DFT results

| Formula | Symmetry | System | Theory | Remark | Result |
|---|---|---|---|---|---|
| B11 TiAu | #129 | Co on the Ti site, 1 in every 16 substituted | DFT-LDA | doubtful: it includes the strain energy of another functional's geometry | substitution energy 1.85 eV |
| tetragonal LaAg2Si2 (lanthanum silver silicide) | #139 | (100) facet, slab thickness = 8.5 Å | DFT-LDA | - | calculated band gap 0.00 eV |
| double perovskite MgLa2GeO6 | - | P on the Ge site, 1 in every 4 substituted | r2SCAN meta-GGA | - | lattice constant a 5.473 Å; lattice constant c 13.32 Å; mean distance from the doped site to its 6 nearest neighbours 1.733 Å; change in volume per atom -1.812 % |
| (100) tetragonal CeCuOS surface | #129 | slab thickness = 7.7 Å | DFT (PBEsol) | - | work function 3.05 eV |
| monoclinic Hf3Zr4TiN8 (hafnium zirconium titanium nitride) | #8 | neutral vacant Hf site (site 3 of 3), 48-atom simulation cell, with respect to the elemental phases | TM | doubtful: it includes the strain energy of another functional's geometry | defect formation energy 2.85 eV |
| V5W2Cr | I4/mmm | (100) surface, 8.5 Å film | r2SCAN meta-GGA | - | surface energy 2.94 J/m² |
| double perovskite LiLa2MoO6 | - | - | HISS | doubtful: the cell may not be fully relaxed | calculated widest gap near the Fermi level 2.457 eV; calculated gap between filled and empty levels 2.457 eV |
| CrCo2Ge | Fm-3m | (110) surface, 6.0 Å film | DFT (PBEsol) | - | surface energy 2.17 J/m² |
| cubic intermetallic TiCo7 | #225 | neutral vacant Ti site, 32-atom cell, Ti-rich growth conditions | GAM | doubtful: it includes the strain energy of another functional's geometry | defect formation energy 2.51 eV |
| NiAuIn2 | P-3m1 | (10-10) surface, 7.2 Å film | BEEF-vdW | - | work function 4.15 eV |
| orthorhombic intermetallic ScPtZn | #63 | neutral Zn self-interstitial, 36-atom supercell | r2SCAN+D3(BJ)-ATM | - | density of states within about 0.4 eV of the Fermi level 0.430 states/eV per atom |
| tetragonal ZrCoGe (zirconium cobalt germanide) | #129 | (100) facet, slab thickness = 9.5 Å | MS0 | - | density of states within about 0.2 eV of the Fermi level 0.604 states/eV per atom |
| NiAs-type AlP | - | Pt on the Al site, 1 in every 18 substituted | HSE06 hybrid DFT | - | density of states within about 0.4 eV of the Fermi level 0.081 states/eV per atom |
| tetragonal intermetallic LaPtAuGa2 | #129 | - | HSE06 hybrid DFT | doubtful: it includes the strain energy of another functional's geometry | energy of formation -0.97 eV per atom |
| monoclinic Zr2PtGe (zirconium platinum germanide) | #11 | (100) facet, slab thickness = 10.2 Å | HISS | - | work function 3.91 eV |
| tetragonal intermetallic CsKIn2Pb2 | #99 | neutral Cs self-interstitial, 24-atom supercell | DFT-LDA | doubtful | density of states within about 0.4 eV of the Fermi level 0.234 states/eV per atom |
| trigonal ordered Sn0.25Si0.75 | #156 | neutral Si self-interstitial, 48-atom supercell | WC | - | density of states within about 0.4 eV of the Fermi level 0.124 states/eV per atom |
| rhombohedral intermetallic Zr2V3Cr | #166 | Hf on the Zr site, 1 in every 8 substituted | HSE12s | - | density of states within about 0.4 eV of the Fermi level 0.798 states/eV per atom |
| TaWMo2 | P4/mmm | neutral Ta-on-W antisite, 32-atom cell, from the pure elements | r2SCAN+D3(BJ)-ATM | - | defect formation energy -0.35 eV |
| Hg2Zn3S2Te3 | Imm2 | (010) surface, 8.5 Å film | AM05 | - | calculated smallest direct gap 0.830 eV |
| monoclinic W3VS5Se3 | #6 | neutral vacant W site (site 3 of 3), 24-atom simulation cell, with respect to the elemental phases | rVV10 | - | defect formation energy 4.59 eV |
| monoclinic ordered Zr0.5Ti0.5Se2 | #10 | Rh on the Ti site, 25% Rh doping | r2SCAN+D3(BJ)-ATM | - | density of states within about 0.4 eV of the Fermi level 0.256 states/eV per atom |
| Ir3Al4 | R-3m | (0001) surface, 13.5 Å film | DFT (PBEsol) | - | surface energy 1.73 J/m² |
| Sc6Ag5Cu | Immm | neutral O interstitial, 24-atom cell | DFT (PBEsol) | - | density of states within about 0.4 eV of the Fermi level 0.816 states/eV per atom |